## bare wurtzite ZnO(10-10), surface Zn atom (bonded to 2 O, and to 2 F of the adsorbate; level with the adsorbate-free surface's top heavy atom) beside the adsorbed product of the step WF5* → WF4* + F* (earlier: WF6 dissociates at its bond to F), coverage 0.75 per nm²
PBEsol ΔSCF on r²SCAN+rVV10 geometries results
remark: its lab check passed, but had no case like this; its calibration, in a metal, may not carry over; the product may have lower forms
Zn 2p3/2 BE (vs. E_vac of the adsorbate-free surface, one-point calibration to experiment): 1026.83 eV